crystal; system; method; remark; result
an O vacancy with added H and F near the interface of amorphous SiO2 on amorphous InGaZnO4 (model 2); 1.7 Å into the amorphous SiO2 from interface 1; DFT-HSE06; "one site in one model; shallow levels aren't counted; the defect moves or rebonds away from this site"; "preferred charge state for a Fermi level at the valence band top of amorphous InGaZnO4 2 e; defect charge state with the Fermi level at the conduction band edge of amorphous InGaZnO4 0.00 e"
magnesium oxide; C_i, defect conc. 1E20/cm³, zero charge, 2 unpaired e⁻, temp. 300 K, relaxation-time approx.; HSE06 (partly with r²SCAN force constants) + T-matrix and Boltzmann transport; "the same calculation in r2SCAN missed its lab check; leaves out scattering by the defect's spin or reorientation"; "50% accumulation frequency of the lattice thermal conductivity 5.5 THz; phonon MFP at 50% thermal conductivity accumulation 35 nm"
free pair of neutral carbon and iridium atoms; for the lowest state found, signed by the polarity of the iridium end; scalar-relativistic r²SCAN; -; "electric dipole moment at an internuclear distance of 0.2 Å -1.28 D; electric dipole moment at an internuclear distance of 0.25 Å -1.76 D; electric dipole moment at an internuclear distance of 0.3 Å -2.30 D; electric dipole moment at an internuclear distance of 0.35 Å -2.17 D; electric dipole moment at an internuclear distance of 0.4 Å -1.74 D; electric dipole moment at an internuclear distance of 0.45 Å -1.51 D"
bilayer of α-In2Se3-type Ga2S3 (fourfold side down) on α-In2Se3-type Ga2S3 (fourfold side up) sliding from AcBbA BaAcB to AcBbA CbBaC stacking; stacking listed bottom to top, anions in uppercase; DFT (LDA); "not checked against measurements; the LDA lacks long-range dispersion"; interlayer binding energy (in AcBbA CbBaC stacking) 8.46 meV/Å²